[DFT-LDA] Hf2TiTe6 [P-31m] (remark: doubtful: it includes the strain energy of another functional's geometry): energy of mixing from TiTe2 and HfTe2 in the P-3m1 structure = 9.313 meV/atom